[spline MEAM (force field)] β-wolfram, biaxially strained by +1.5% in the (001) plane, cell otherwise fixed: energy relative to the unstrained cell = 13.98 meV/atom, mean in-plane stress, positive in tension = 9.028 GPa
[EV93] Cd3WN4 (space group I-42m) (remark: doubtful): hole mass (harmonic mean over directions) = 1.674 m_e
[LAK] L12 Pt3Ag (space group Pm-3m): mean Fermi velocity = 4.079 10⁵ m/s
[PET-MAD-S 1.6 (machine-learned potential)] Ag2AlF5 (space group #71): energy of formation = -2.56 eV/atom